Computed values

formula	symmetry	case	method	remark	result
boron nitride	F-43m	complex of Mg on the B site and Mg on the B site, in its lowest form at each charge	DFT-r2SCAN	not checked against measurements	lowest eigenvalue of the elastic dipole tensor in charge state 0 (positive for lattice expansion) 37.8 eV; intermediate eigenvalue of the elastic dipole tensor in charge state 0 (positive for lattice expansion) 52.8 eV; largest eigenvalue of the defect force-dipole tensor at charge 0 (positive when the defect expands the lattice) 55.9 eV
wurtzite gallium(III) nitride	-	complex of Mg on the Ga site and B on the Ga site, in its lowest form at each charge	DFT-r2SCAN	not checked against measurements	algebraically smallest eigenvalue of P_ij, the elastic dipole tensor, in the -1 charge state with E_F at the valence-band edge (positive if the crystal expands) -14.3 eV; intermediate principal value of the elastic dipole tensor (positive = expansive) for charge state -1, Fermi level at the VBM -12.1 eV; largest elastic dipole eigenvalue at charge -1, Fermi energy at the valence-band maximum (positive if the lattice expands) -11.5 eV
monoclinic hafnia	-	complex of an interstitial H atom and La on the Hf site, in its lowest form at each charge	DFT-r2SCAN	not checked against measurements	lowest eigenvalue of the elastic dipole tensor in charge state 0 (positive for lattice expansion) 12.6 eV; intermediate eigenvalue of the elastic dipole tensor in charge state 0 (positive for lattice expansion) 22.5 eV; largest eigenvalue of the defect force-dipole tensor at charge 0 (positive when the defect expands the lattice) 24.1 eV
HZO	Pc	complex of an interstitial H atom and Y on the Hf site, an ordered alloy, in its lowest form at each charge	DD-r2SCAN	the supercell may bias an open shell's anisotropy; not checked against measurements	algebraically smallest eigenvalue of P_ij, the elastic dipole tensor, in the +1 charge state with E_F at the valence-band edge (positive if the crystal expands) 9.8 eV; intermediate principal value of the elastic dipole tensor (positive = expansive) for charge state +1, Fermi level at the VBM 13.4 eV; largest elastic dipole eigenvalue at charge +1, Fermi energy at the valence-band maximum (positive if the lattice expands) 15.2 eV
monoclinic gallium(III) oxide	-	complex of Fe on the Ga site and C on the O site, in its lowest form at each charge	DFT-r2SCAN	the supercell may bias an open shell's anisotropy; not checked against measurements	algebraically smallest eigenvalue of P_ij, the elastic dipole tensor, in the +1 charge state with E_F at the valence-band edge (positive if the crystal expands) -4.9 eV; intermediate principal value of the elastic dipole tensor (positive = expansive) for charge state +1, Fermi level at the VBM 8.8 eV; largest elastic dipole eigenvalue at charge +1, Fermi energy at the valence-band maximum (positive if the lattice expands) 9.4 eV
carbon	Fd-3m	complex of substitutional Ge and substitutional B, in its lowest form at each charge	DD-r2SCAN	-	algebraically smallest eigenvalue of P_ij, the elastic dipole tensor, in the +1 charge state with E_F at the valence-band edge (positive if the crystal expands) 21.9 eV; intermediate principal value of the elastic dipole tensor (positive = expansive) for charge state +1, Fermi level at the VBM 41.4 eV; largest elastic dipole eigenvalue at charge +1, Fermi energy at the valence-band maximum (positive if the lattice expands) 41.4 eV
α-Al2O3	R-3c	Mg on Al's site next to N on O's site, in its lowest form at each charge	DD-r2SCAN	the supercell may bias an open shell's anisotropy; not checked against measurements	algebraically smallest eigenvalue of P_ij, the elastic dipole tensor, in the -1 charge state with E_F at the valence-band edge (positive if the crystal expands) 4.6 eV; intermediate principal value of the elastic dipole tensor (positive = expansive) for charge state -1, Fermi level at the VBM 15.6 eV; largest elastic dipole eigenvalue at charge -1, Fermi energy at the valence-band maximum (positive if the lattice expands) 16.4 eV
w-aluminum nitride	-	complex of Zr on the Al site and Be on the Al site, in its lowest form at each charge	DD-r2SCAN	not checked against measurements	lowest eigenvalue of the elastic dipole tensor in charge state 0 (positive for lattice expansion) -0.2 eV; intermediate eigenvalue of the elastic dipole tensor in charge state 0 (positive for lattice expansion) 8.0 eV; largest eigenvalue of the defect force-dipole tensor at charge 0 (positive when the defect expands the lattice) 8.6 eV
zinc-blende gallium(III) phosphide	F-43m	complex of a Ga vacancy defect and Mg on the Ga site, in its lowest form at each charge	DFT-HSE06	the pair may not be bound; not checked against measurements	algebraically smallest eigenvalue of P_ij, the elastic dipole tensor, in the -3 charge state with E_F at the valence-band edge (positive if the crystal expands) -10.6 eV; intermediate principal value of the elastic dipole tensor (positive = expansive) for charge state -3, Fermi level at the VBM -0.2 eV; largest elastic dipole eigenvalue at charge -3, Fermi energy at the valence-band maximum (positive if the lattice expands) 0.0 eV
rutile GeO2	P42/mnm	interstitial Cu, in the lowest form on its migration path	DFT-r2SCAN	a rival form or path lies close; not checked against measurements	algebraically smallest eigenvalue of P_ij, the elastic dipole tensor, in the +1 charge state with E_F at the valence-band edge (positive if the crystal expands) 14.9 eV; intermediate principal value of the elastic dipole tensor (positive = expansive) for charge state +1, Fermi level at the VBM 17.9 eV; largest elastic dipole eigenvalue at charge +1, Fermi energy at the valence-band maximum (positive if the lattice expands) 26.8 eV
c-boron arsenide	-	interstitial S atom, in the lowest form on its migration path	DFT-PBEsol	not checked against measurements	lowest eigenvalue of the elastic dipole tensor in charge state 0 (positive for lattice expansion) 6.8 eV; intermediate eigenvalue of the elastic dipole tensor in charge state 0 (positive for lattice expansion) 10.8 eV; largest eigenvalue of the defect force-dipole tensor at charge 0 (positive when the defect expands the lattice) 38.9 eV
4H-silicon carbide	-	complex of a Si-on-C antisite and Mg on the Si site, in its lowest form at each charge	DFT-r2SCAN	not checked against measurements	lowest eigenvalue of the elastic dipole tensor in charge state 0 (positive for lattice expansion) 5.0 eV; intermediate eigenvalue of the elastic dipole tensor in charge state 0 (positive for lattice expansion) 36.6 eV; largest eigenvalue of the defect force-dipole tensor at charge 0 (positive when the defect expands the lattice) 36.6 eV
tetragonal rutile stannic oxide	-	interstitial He atom, in the lowest form on its migration path	DFT-PBEsol	not checked against measurements	lowest eigenvalue of the elastic dipole tensor in charge state 0 (positive for lattice expansion) 0.8 eV; intermediate eigenvalue of the elastic dipole tensor in charge state 0 (positive for lattice expansion) 0.9 eV; largest eigenvalue of the defect force-dipole tensor at charge 0 (positive when the defect expands the lattice) 5.7 eV
monoclinic zirconium dioxide	-	complex of Mg on the Zr site and C on the O site, in its lowest form at each charge	DD-r2SCAN	not checked against measurements	algebraically smallest eigenvalue of P_ij, the elastic dipole tensor, in the +4 charge state with E_F at the valence-band edge (positive if the crystal expands) 4.1 eV; intermediate principal value of the elastic dipole tensor (positive = expansive) for charge state +4, Fermi level at the VBM 13.6 eV; largest elastic dipole eigenvalue at charge +4, Fermi energy at the valence-band maximum (positive if the lattice expands) 23.9 eV
α-quartz silicon dioxide	-	complex of Al on the Si site and Al on the Si site, in its lowest form at each charge	DFT-HSE06	the supercell may bias an open shell's anisotropy; not checked against measurements	algebraically smallest eigenvalue of P_ij, the elastic dipole tensor, in the -1 charge state with E_F at the valence-band edge (positive if the crystal expands) 0.9 eV; intermediate principal value of the elastic dipole tensor (positive = expansive) for charge state -1, Fermi level at the VBM 4.2 eV; largest elastic dipole eigenvalue at charge -1, Fermi energy at the valence-band maximum (positive if the lattice expands) 7.0 eV
wurtzite zinc(II) oxide	P6_3mc	Pt on the Zn site, in its lowest form at each charge	DFT-HSE06	the spin is unsure; not checked against measurements	algebraically smallest eigenvalue of P_ij, the elastic dipole tensor, in the +2 charge state with E_F at the valence-band edge (positive if the crystal expands) 7.4 eV; intermediate principal value of the elastic dipole tensor (positive = expansive) for charge state +2, Fermi level at the VBM 14.3 eV; largest elastic dipole eigenvalue at charge +2, Fermi energy at the valence-band maximum (positive if the lattice expands) 14.3 eV
diamond cubic Si	Fd-3m	Ga on Si's site next to Te on Si's site, in its lowest form at each charge	DFT-r2SCAN	-	algebraically smallest eigenvalue of P_ij, the elastic dipole tensor, in the +1 charge state with E_F at the valence-band edge (positive if the crystal expands) 9.2 eV; intermediate principal value of the elastic dipole tensor (positive = expansive) for charge state +1, Fermi level at the VBM 9.8 eV; largest elastic dipole eigenvalue at charge +1, Fermi energy at the valence-band maximum (positive if the lattice expands) 9.8 eV
beta-silicon nitride	-	complex of a Si-on-N antisite and Al on the Si site, in its lowest form at each charge	DFT-r2SCAN	not checked against measurements	algebraically smallest eigenvalue of P_ij, the elastic dipole tensor, in the +2 charge state with E_F at the valence-band edge (positive if the crystal expands) 2.0 eV; intermediate principal value of the elastic dipole tensor (positive = expansive) for charge state +2, Fermi level at the VBM 9.2 eV; largest elastic dipole eigenvalue at charge +2, Fermi energy at the valence-band maximum (positive if the lattice expands) 34.1 eV
zinc-blende gallium(III) arsenide	F-43m	interstitial N atom, in its lowest form at each charge	DFT-r2SCAN	-	lowest eigenvalue of the elastic dipole tensor in charge state 0 (positive for lattice expansion) -3.0 eV; intermediate eigenvalue of the elastic dipole tensor in charge state 0 (positive for lattice expansion) 6.6 eV; largest eigenvalue of the defect force-dipole tensor at charge 0 (positive when the defect expands the lattice) 11.8 eV